Simulation summary

Task: estimate the CHGNet 0.3.0 (machine-learned potential) result for La2FeScO6 (lanthanum iron scandium oxide) (R-3, #148) (remark: not the ground state; without LO-TO splitting).
Answer: ω_max(Γ) 707 cm^-1

Task: estimate the DFT-PBEsol result for cubic perovskite strontium hafnium sulfide.
Answer: formation energy per atom -1.74 eV/atom